DFT results

[PBEsol+D3(BJ)] Bi₂CaS₄ in R3̄m (remark: doubtful: it includes the strain energy of another functional's geometry): ΔEf = -1.0 eV atom⁻¹
[hybrid DFT (HSE06)] InMg₂SrGe(100) slab in I4mm, t_film = 9.1 Å (remark: doubtful): DOS near EF (about ±0.2 eV) = 0.322 states/eV per atom
[hybrid DFT (HSE06)] Cr2Rh3Zn in P4/mmm, (101) surface, 5.7 Å film: computed band gap = 0.0 eV
[MACE-MPA-0 (machine-learned potential)] W₂VGeSi₅(100) slab in Fmm2, t_film = 6.8 Å: surface energy σ = 1.8 J/m²
[hybrid DFT (HSE06)] Ru₃Ti₅(110) slab in P4/mmm, t_film = 8.6 Å: electron work function = 4.4 eV
[PET-OMat-S+D3(BJ) (machine-learned potential)] ordered WSe₀.₂₅S₁.₇₅ in Cm: energy of mixing ΔE_mix (reference states: WSe₂ and WS₂, both in space group P63/mmc) = 0.544 meV atom⁻¹
[SevenNet-l3i5 (machine-learned potential)] Ga₃V in I4/mmm, Al dopant on a Ga site (Al_Ga) (site 2 of 2), 1/27 substitution: substitution energy = -0.4 eV
[MS1] AgPd₁₄Nb in P4/mmm, Pt dopant on a Pd site (Pt_Pd) (site 1 of 5), 1/28 substitution (remark: doubtful: it includes the strain energy of another functional's geometry): substitution energy = -0.1 eV
[r2SCAN+SOC] perovskite CuRbF₃(100) slab in I4/mcm, t_film = 5.9 Å (remark: doubtful: it includes the strain energy of another functional's geometry): surface energy σ = 0.4 J/m²
[SCAN] LiAuS2 in C2/m, (100) surface, 10.1 Å film (remark: doubtful: it includes the strain energy of another functional's geometry): surface energy σ = 0.2 J/m²
[DFT (PBEsol)] ordered CaMg₅Al₀.₅InGa₀.₅ in C2: volume = 23 Å³/atom
[hybrid DFT (HSE06)] Ga3Al2As3Sb2 in Cm: computed band gap = 1.4 eV